DFT results

compound & space group & case & method & remark & result \\
\hline
ordered Mg0.5Cd0.5S & No. 8 & holes & r²SCAN + SOC & - & Seebeck coefficient S at T = 600 K and doping concentration 1e+18 cm⁻³ 706 uV/K; Seebeck coefficient S at T = 600 K and doping concentration 1e+19 cm⁻³ 508 uV/K; Seebeck coefficient S at T = 600 K and doping concentration 1e+20 cm⁻³ 316 uV/K; Seebeck coefficient S at T = 600 K and doping concentration 1e+21 cm⁻³ 153 uV/K \\
Bi3SbO7 & No. 2 & holes & HSE06 + SOC & - & Seebeck coefficient S at T = 600 K and doping concentration 1e+18 cm⁻³ 747 uV/K; Seebeck coefficient S at T = 600 K and doping concentration 1e+19 cm⁻³ 549 uV/K; Seebeck coefficient S at T = 600 K and doping concentration 1e+20 cm⁻³ 350 uV/K; Seebeck coefficient S at T = 600 K and doping concentration 1e+21 cm⁻³ 151 uV/K \\
RbIn3Cr2O8(OH)6 & No. 166 & electrons & r²SCAN + SOC & The electrons are so heavy that they may hop rather than move in bands, which the calculation assumes & Seebeck coefficient S at T = 600 K and doping concentration 1e+18 cm⁻³ -818 uV/K; Seebeck coefficient S at T = 600 K and doping concentration 1e+19 cm⁻³ -619 uV/K; Seebeck coefficient S at T = 600 K and doping concentration 1e+20 cm⁻³ -421 uV/K; Seebeck coefficient S at T = 600 K and doping concentration 1e+21 cm⁻³ -221 uV/K \\
CuGaSeS & No. 9 & electrons & HSE06 + SOC & - & Seebeck coefficient S at T = 600 K and doping concentration 1e+18 cm⁻³ -349 uV/K; Seebeck coefficient S at T = 600 K and doping concentration 1e+19 cm⁻³ -167 uV/K; Seebeck coefficient S at T = 600 K and doping concentration 1e+20 cm⁻³ -53 uV/K \\
BiGaZrO5 & C2/c & electrons & r²SCAN + SOC & - & Seebeck coefficient S at T = 600 K and doping concentration 1e+18 cm⁻³ -698 uV/K; Seebeck coefficient S at T = 600 K and doping concentration 1e+19 cm⁻³ -500 uV/K; Seebeck coefficient S at T = 600 K and doping concentration 1e+20 cm⁻³ -304 uV/K; Seebeck coefficient S at T = 600 K and doping concentration 1e+21 cm⁻³ -124 uV/K \\
Ba4OBr6 & No. 186 & holes & r²SCAN + SOC & The holes are so heavy that they may hop rather than move in bands, which the calculation assumes & Seebeck coefficient S at T = 600 K and doping concentration 1e+18 cm⁻³ 790 uV/K; Seebeck coefficient S at T = 600 K and doping concentration 1e+19 cm⁻³ 591 uV/K; Seebeck coefficient S at T = 600 K and doping concentration 1e+20 cm⁻³ 393 uV/K; Seebeck coefficient S at T = 600 K and doping concentration 1e+21 cm⁻³ 193 uV/K \\
Ge(SO4)2 & No. 15 & electrons & r²SCAN + SOC & - & Seebeck coefficient S at T = 600 K and doping concentration 1e+18 cm⁻³ -613 uV/K; Seebeck coefficient S at T = 600 K and doping concentration 1e+19 cm⁻³ -416 uV/K; Seebeck coefficient S at T = 600 K and doping concentration 1e+20 cm⁻³ -228 uV/K; Seebeck coefficient S at T = 600 K and doping concentration 1e+21 cm⁻³ -91 uV/K \\
Tl2SnAs2S6 & No. 147 & electrons & r²SCAN + SOC & - & Seebeck coefficient S at T = 600 K and doping concentration 1e+18 cm⁻³ -466 uV/K; Seebeck coefficient S at T = 600 K and doping concentration 1e+19 cm⁻³ -272 uV/K; Seebeck coefficient S at T = 600 K and doping concentration 1e+20 cm⁻³ -114 uV/K; Seebeck coefficient S at T = 600 K and doping concentration 1e+21 cm⁻³ -47 uV/K \\